DFT results

Task: estimate the LDA on r²SCAN+rVV10 geometries result for Y in place of Hf paired with a vacancy of O at the 180° domain wall on (100) in polar orthorhombic (Pca21) HfO2 (with the tetragonal pattern reversed and the polar layers in register, charge +1, defect at (0, 0, 0) and (0.25, -0.25, 0.25) of the non-polar parent's cell, 3-fold O site, one defect per 51 Å² of wall) (remark: not checked against measurements; the defect changes its form as the wall passes; a layer can be half reversed, so the wall's places are only nominal; the wall slides freely from some places; the wall is held partway through a step, so it depends on the defects' spacing; uncorrected for its images' field, which can attract the wall).
Answer: binding energy to the wall (positive if they attract) 1.265 eV

Q: What does PBEsol on r²SCAN+rVV10 geometries give for tetragonal PbTiO3 with Al replacing Ti at a head-to-tail 90° (101) domain wall (-1 charge state, defect on the (0.5, 0.5, 0.5) site of the nonpolar parent phase's unit cell, one defect for every 89 Å² of wall) (remark: not checked against measurements; the periodic cell distorts the wall's potential step; uncorrected for its images' field, which can attract the wall)?
A: The binding energy to the wall (positive if they attract) is 0.103 eV and the size of its energy difference between the two domains is 0.002 eV.

Task: estimate the r²SCAN on r²SCAN+rVV10 geometries result for (La_Hf, V_O) defect pair at the 180° domain wall parallel to (010) in the polar orthorhombic Pca2₁ phase of HfO2 (Pbca-like wall with tetragonal mode reversed and polar layers in registry, q = +1, defect pair at (0, 0, 0) and (0.25, -0.25, 0.25) in the nonpolar parent cell, 3-fold coordinated O site, one pair per 53 Å² of wall) (remark: not checked against measurements; the defect's form is only metastable; uncorrected for its images' field, which can attract the wall).
Answer: binding energy to the wall (positive if they attract) 0.068 eV and size of its energy difference between the two domains 0.001 eV

Task: estimate the r²SCAN+rVV10 result for V_O at the 180° (010) domain wall in orthorhombic Pca2_1 Hf0.5Zr0.5O2 (with the tetragonal pattern reversed and the polar layers in register, which is locally Pbca, cations ordered in planes that alternate along c, charge 0, defect at (0.25, 0.75, 0.25) of the non-polar parent's cell, 3-fold O site, one defect per 53 Å² of wall) (remark: not checked against measurements).
Answer: binding energy to the wall (positive if they attract) 0.013 eV and size of its energy difference between the two domains 0.000 eV

Q: What does r²SCAN on r²SCAN+rVV10 geometries give for K dopant on the Pb sublattice at the (100)-plane 180° domain wall in tetragonal PbTiO3 (film lattice parameters a and b pinned to SrTiO3, defect charge -1, on site (0, 0, 0) of the non-polar prototype cell, one defect in every 65 Å² of wall plane) (remark: not checked against measurements; uncorrected for its images' field, which can attract the wall)?
A: The binding energy to the wall (positive if they attract) is 0.178 eV and the size of its energy difference between the two domains is 0.000 eV.

Q: What does r²SCAN on r²SCAN+rVV10 geometries give for (Y_Zr, V_O) defect pair at the 180° domain wall parallel to (010) in the polar orthorhombic Pca2₁ phase of ZrO2 (tetragonal mode preserved across the wall, polar layers in registry, q = +1, defect pair at (0, 0, 0) and (0.25, -0.25, 0.25) in the nonpolar parent cell, 3-fold coordinated O site, one pair per 54 Å² of wall) (remark: not checked against measurements; the defect's form is only metastable; the wall slides freely from some places; uncorrected for its images' field, which can attract the wall)?
A: The binding energy to the wall (positive if they attract) is 0.415 eV.

Q: What does PBEsol on r²SCAN+rVV10 geometries give for substitutional Te_Hf defect at the (010) 180° domain wall of Pca2_1 Hf0.5Zr0.5O2 (for a defect in the 0 charge state at (0, 0, 0) of the nonpolar parent cell, one per 53 Å² of Pbca-like wall, tetragonal distortion inverted, polar layers in registry, cation layers alternating along c) (remark: not checked against measurements)?
A: The binding energy to the wall (positive if they attract) is 0.027 eV and the size of its energy difference between the two domains is 0.000 eV.

Task: estimate the HSE06 on r²SCAN+rVV10 geometries result for Na dopant on the Pb sublattice at the (100)-plane 180° domain wall in tetragonal PbTiO3 (film lattice parameters a and b pinned to SrTiO3, defect charge -1, on site (0, 0, 0) of the non-polar prototype cell, one defect in every 65 Å² of wall plane) (remark: not checked against measurements; uncorrected for its images' field, which can attract the wall).
Answer: binding energy to the wall (positive if they attract) 0.126 eV and size of its energy difference between the two domains 0.000 eV

Task: estimate the r²SCAN+rVV10 result for substitutional Sr_Zr defect at the (010) 180° domain wall of Pca2_1 ZrO2 (defect of charge -2 at (0, 0, 0) in paraelectric parent coordinates, one per 54 Å² of Pbca-like wall, tetragonal pattern inverted, polar layers unshifted) (remark: not checked against measurements; uncorrected for its images' field, which can attract the wall).
Answer: binding energy to the wall (positive if they attract) 0.107 eV and size of its energy difference between the two domains 0.000 eV

Task: estimate the r²SCAN on r²SCAN+rVV10 geometries result for substitutional F_O defect at the (010) 180° domain wall of Pca2_1 HfO2 (DW: locally Pbca (tetragonal pattern inverted, polar layers in register), charge: +1, defect position in nonpolar parent cell: (0.25, 0.75, 0.25), site: 3-fold O, DW area per defect: 53 Å²) (remark: not checked against measurements; uncorrected for its images' field, which can attract the wall).
Answer: binding energy to the wall (positive if they attract) 0.001 eV and size of its energy difference between the two domains 0.000 eV

Task: estimate the r²SCAN+rVV10 result for O-for-N substitution at the (10-10) 180° domain wall of wurtzite-structure AlN (IDB* zigzag inversion boundary, net charge +1 on the defect, defect density on the wall 1 per 93 Å²) (remark: not checked against measurements; uncorrected for its images' field, which can attract the wall).
Answer: binding energy to the wall (positive if they attract) 0.135 eV and size of its energy difference between the two domains 0.000 eV

Q: What does r²SCAN on r²SCAN+rVV10 geometries give for (Gd_Hf, V_O) defect pair at the 180° domain wall parallel to (010) in the polar orthorhombic Pca2₁ phase of HfO2 (Pbca-like wall with tetragonal mode reversed and polar layers in registry, q = +1, defect pair at (0, 0, 0) and (0.25, -0.25, -0.25) in the nonpolar parent cell, 3-fold coordinated O site, one pair per 53 Å² of wall) (remark: not checked against measurements; the defect partly reverses its neighbours; the defect changes its form as the wall passes; a layer can be half reversed, so the wall's places are only nominal; the defect's form is only metastable; uncorrected for its images' field, which can attract the wall)?
A: The binding energy to the wall (positive if they attract) is -0.062 eV.

Task: estimate the LDA on r²SCAN+rVV10 geometries result for a pair of scandium atoms replacing aluminum at the 180-degree domain wall on (10-10) in wurtzite AlN (zigzag 180° wall of IDB* type, supercell charge 0, defect coordinates (0.333, 0.667, 0), (-0.333, 0.333, -0.5) in the cell of the non-polar parent, A = 93 Å² per defect) (remark: not checked against measurements).
Answer: binding energy to the wall (positive if they attract) 0.174 eV and size of its energy difference between the two domains 0.001 eV

Q: What does PBEsol on r²SCAN+rVV10 geometries give for Hf-for-Ga substitution at the (10-10) 180° domain wall of wurtzite-structure GaN (IDB* zigzag inversion boundary, net charge +1 on the defect, defect density on the wall 1 per 99 Å²) (remark: not checked against measurements; uncorrected for its images' field, which can attract the wall)?
A: The binding energy to the wall (positive if they attract) is 0.082 eV and the size of its energy difference between the two domains is 0.000 eV.

Q: What does HSE06 on r²SCAN+rVV10 geometries give for tetragonal PbTiO3 with Ta replacing Ti at a head-to-tail 90° (101) domain wall (+1 charge state, defect on the (0.5, 0.5, 0.5) site of the nonpolar parent phase's unit cell, one defect for every 89 Å² of wall) (remark: not checked against measurements; the periodic cell distorts the wall's potential step; uncorrected for its images' field, which can attract the wall)?
A: The binding energy to the wall (positive if they attract) is 0.090 eV and the size of its energy difference between the two domains is 0.002 eV.

Q: What does HSE06 on r²SCAN+rVV10 geometries give for tetragonal PbTiO3 with Zr replacing Ti at a head-to-tail 90° (101) domain wall (0 charge state, defect on the (0.5, 0.5, 0.5) site of the nonpolar parent phase's unit cell, one defect for every 89 Å² of wall) (remark: not checked against measurements)?
A: The binding energy to the wall (positive if they attract) is 0.156 eV and the size of its energy difference between the two domains is 0.006 eV.